Computed values

compound  case  theory  remark  result
amorphous Si3N4 film surface with NH2 and NH site densities of 4.3 and 4.3 nm⁻², respectively  Si(NCO)4 adsorbed, surface cell area 1.16 nm², p = 10 Pa  transition-state theory on rev-vdW-DF2//r²SCAN+rVV10  not checked against measurements; one patch of a glass that a learned potential made; the slab has a lower form  log10(equilibrium coverage) of the molecularly adsorbed species at 250 °C, as a fraction of sites and with reactions neglected -8.4
bare Ru(0001) slab  tricarbonyl(trimethylenemethane)ruthenium adsorbed on a full inhibitor layer of hexafluoroacetylacetone (enol) (bound by Hhfac → C5HO2F6* + ½ H2; 2.5 per nm²), in-plane cell area 1.57 nm²  optB88-vdW//r²SCAN+rVV10  not checked against measurements  molecular adsorption energy (negative if bound) -0.58 eV
a-HfO2 with 6.7 F/nm²  reaction F* + MoOCl4 → Cl* + MoOFCl3, in-plane cell area 1.19 nm²  HSE06-D3(BJ)//r²SCAN+rVV10  r2SCAN+rVV10 missed its lab check on barriers; one patch of a glass that a learned potential made; the slab has a lower form  activation energy Ea referenced to the adsorbed state 1.27 eV; transition-state energy relative to the separated reactants -0.52 eV
bare Cu(111)  reaction SiH2(NEt2)2 → SiH(NEt2)2* + H* (SiH2(NEt2)2 = bis(diethylamino)silane) at a full inhibitor layer of butanethiol (bound by BuSH → C4H9S* + ½ H2; 6.1 per nm²), 1.48 nm² cell, gas at 10 Pa  transition-state theory on rev-vdW-DF2//r²SCAN+rVV10  not checked against measurements; a surface atom is drawn up, over an unknown barrier; from a constrained structure, not a true saddle; its electronic state is in doubt; the final products' energy is unknown; with estimated vibrations  log10 of the net rate per site in s⁻¹ at 150 °C, ignoring competing reactions -39.7; log10 of the net rate per site in s⁻¹ at 250 °C, ignoring competing reactions -32.7; log10 of the net rate per site in s⁻¹ at 350 °C, ignoring competing reactions -27.8